Calculated properties

- NbCo4P2 in P42/mnm: r2SCAN magnetic moment per atom 0.00 μB per atom
- NiPtSi3(0001) surface in P-3m1: RPBE H adsorption energy (RPBE) -0.71 eV